Simulation summary

| Formula | Case | Method | Remark | Thermochemical threshold Eth(0 K) [eV] |
|---|---|---|---|---|
| the gas-phase dissociative electron attachment e⁻ + InCl2(StBu) → InCl(StBu)⁻ + Cl | - | ωB97M-V//ωB97X-D3(BJ) | not checked against measurements | 1.02 |
| the gas-phase ion-pair formation e⁻ + InH(NMe2) → InH⁺ + NMe2⁻ + e⁻ | - | B2GP-PLYP-D3(BJ)//ωB97X-D3(BJ) | not checked against measurements | 8.60 |
| EI fragmentation AlCl(NH₂)₂ + e⁻ → [NH₂]⁺ + AlCl(NH₂) + 2e⁻ (gas phase) | - | r2SCAN-D4//ωB97X-D3(BJ) | not checked against measurements | 15.39 |
| gas-phase dissociative electron attachment e⁻ + SeH(SMe) → Se(SMe)⁻ + H | - | CCSD(T)//ωB97X-D3(BJ) | not checked against measurements | 0.91 |
| gas-phase dissociative ionization e⁻ + BH3(thf) → BH2(thf) + H⁺ + 2 e⁻ | thf: tetrahydrofuran | ωB97M-V//ωB97X-D3(BJ) | not checked against measurements | 17.82 |
| gas-phase DEA reaction IrF₂Cl₂ + e⁻ → IrFCl₂⁻ + F | - | PBE0-D3(BJ)//ωB97X-D3(BJ) | not checked against measurements | 0.22 |
| reaction SiHClI(g) + e⁻ → SiHCl⁺(g) + I⁻(g) + e⁻ | - | PBE0-D3(BJ)//ωB97X-D3(BJ) | not checked against measurements | 8.18 |
| ionizing collision of an electron with a free CrO₂Cl₂ molecule producing CrOCl₂ + O⁺ + 2e | - | ωB97M-V//ωB97X-D3(BJ) | not checked against measurements; unsure, as CCSD(T) disagrees; the double hybrid and the other functionals disagree | 17.15 |
| reaction HfF₃(NH₂)(g) + e⁻ → HfF₂(NH₂)⁺(g) + F⁻(g) + e⁻ | - | ωB97M-V//ωB97X-D3(BJ) | not checked against measurements | 10.74 |
| reaction GaBr₂I(g) + e⁻ → GaBr₂⁺(g) + I⁻(g) + e⁻ | - | PBE0-D3(BJ)//ωB97X-D3(BJ) | not checked against measurements | 7.72 |
| the gas-phase ion-pair formation e⁻ + GeCl3 → GeCl2⁺ + Cl⁻ + e⁻ | - | r2SCAN-D4//ωB97X-D3(BJ) | not checked against measurements | 8.55 |
| the gas-phase dissociative electron attachment e⁻ + C3F6 → CF3CCF2⁻ + F | parent molecule: hexafluoropropene | PBE0-D3(BJ)//ωB97X-D3(BJ) | not checked against measurements | 2.20 |
| electron-impact ion-pair formation of Pb⁺ and S⁻ from gas-phase PbS | - | PBE0-D3(BJ)//ωB97X-D3(BJ) | not checked against measurements | 8.76 |
| gas-phase dissociative electron attachment e⁻ + EtSH → CH2SH + CH3⁻ | parent molecule: ethanethiol | PBE0-D3(BJ)//ωB97X-D3(BJ) | not checked against measurements | 3.52 |
| reaction HfH₂(g) + e⁻ → HfH⁺(g) + H(g) + 2e⁻ | - | PBE0-D3(BJ)//ωB97X-D3(BJ) | not checked against measurements | 9.66 |
| reaction BiOF(g) + e⁻ → BiF⁺(g) + O(g) + 2e⁻ | - | CCSD(T)//ωB97X-D3(BJ) | not checked against measurements | 12.04 |
| the gas-phase dissociative ionization e⁻ + SiH2(OMe2) → SiH(OMe2) + H⁺ + 2 e⁻ | - | B2GP-PLYP-D3(BJ)//ωB97X-D3(BJ) | not checked against measurements | 16.80 |
| gas-phase dissociative ionization e⁻ + InHMeCl → InHMe⁺ + Cl + 2 e⁻ | - | PBE0-D3(BJ)//ωB97X-D3(BJ) | not checked against measurements | 10.45 |
| reaction SiClBrI₂(g) + e⁻ → SiClI₂(g) + Br⁻(g) | - | B2GP-PLYP-D3(BJ)//ωB97X-D3(BJ) | not checked against measurements | 0.40 |
| the gas-phase dissociative electron attachment e⁻ + MoF5(SMe) → MoF5⁻ + SMe | - | ωB97M-V//ωB97X-D3(BJ) | not checked against measurements; far from the other functionals | -2.27 |
| electron-impact fragmentation of Nb(SH)₃ gas into the positive ion Nb(SH)₂⁺ and the negative ion SH⁻ | - | ωB97M-V//ωB97X-D3(BJ) | not checked against measurements; the neutral has a lower form | 8.60 |
| electron-impact fragmentation of AlCl(OSiH₃) gas into the positive ion AlCl⁺ and the negative ion SiH₃O⁻ | - | ωB97M-V//ωB97X-D3(BJ) | not checked against measurements | 9.59 |
| gas-phase ion-pair formation e⁻ + BBr3(NCMe) → BBr2(NCMe)⁺ + Br⁻ + e⁻ | NCMe: acetonitrile | B2GP-PLYP-D3(BJ)//ωB97X-D3(BJ) | not checked against measurements | 6.00 |
| dissociative (e,2e) reaction of gas-phase CdO leading to O⁺ and atomic Cd | - | ωB97M-V//ωB97X-D3(BJ) | not checked against measurements; unsure, as CCSD(T) disagrees; spin-contaminated; the neutral has a lower form | 14.62 |
| the gas-phase dissociative electron attachment e⁻ + Mo(iPr)F5 → Mo(iPr)F4 + F⁻ | - | PBE0-D3(BJ)//ωB97X-D3(BJ) | not checked against measurements | 0.05 |
| the gas-phase dissociative ionization e⁻ + CHBrI2 → CBrI2 + H⁺ + 2 e⁻ | - | B2GP-PLYP-D3(BJ)//ωB97X-D3(BJ) | this method's mean absolute error is over its lab check's limit | 17.40 |
| gas-phase dissociative electron attachment e⁻ + Sn(nBu)Cl3 → SnCl3 + nBu⁻ | - | B2GP-PLYP-D3(BJ)//ωB97X-D3(BJ) | not checked against measurements | 2.97 |
| gas-phase dissociative electron attachment e⁻ + IrMeF → IrMe + F⁻ | - | PBE0-D3(BJ)//ωB97X-D3(BJ) | not checked against measurements; a ground state's spin is unsure | 0.81 |
| the gas-phase ion-pair formation e⁻ + SnFBr → SnF⁺ + Br⁻ + e⁻ | - | ωB97M-V//ωB97X-D3(BJ) | not checked against measurements | 7.38 |
| the gas-phase dissociative electron attachment e⁻ + CoO(OH)2 → Co(OH)2 + O⁻ | - | B2GP-PLYP-D3(BJ)//ωB97X-D3(BJ) | not checked against measurements | 0.23 |
| the gas-phase ion-pair formation e⁻ + CH2FCH2F → CH2FCH2⁺ (rearranged) + F⁻ + e⁻ | parent molecule: 1,2-difluoroethane | PBE0-D3(BJ)//ωB97X-D3(BJ) | not checked against measurements | 9.15 |
| gas-phase dissociative electron attachment e⁻ + GaEt2Cl → GaEt2⁻ + Cl | - | ωB97M-V//ωB97X-D3(BJ) | not checked against measurements | 3.68 |